formula & system & method & remark & result \\
\hline
the reaction Al(N(CH3)2)2Br* → Al(N(CH3)2)2* + Br* on Al/Sc-terminated Al3Sc(111) & - & rev-vdW-DF2 & this method puts whole depositions too far uphill & reaction energy (each species adsorbed separately) -0.04 eV \\
single gas-phase pair of neutral Mg and Ta atoms & lowest electronic state found, head-on collision, vs. center-of-mass energy & scalar-relativistic r²SCAN & not checked against measurements; lacks spin-orbit coupling, which matters here & distance of closest approach (at 1 eV) 2.152 Å; distance of closest approach (at 3 eV) 1.952 Å; distance of closest approach (at 10 eV) 1.618 Å; distance of closest approach (at 30 eV) 1.315 Å; distance of closest approach (at 100 eV) 1.017 Å \\